As1 Bi1 O4 Y4 (space group Cmmm)
functional: HSE12s
remark: doubtful: the cell and its end members may not have kept one structure
formation energy referenced to the I4/mmm phases of Y₂BiO₂ and Y₂AsO₂: 10.68 meV/atom